Task: estimate the HISS result for Sc3PdN in I4/mcm.
Answer: calculated band gap 0.00 eV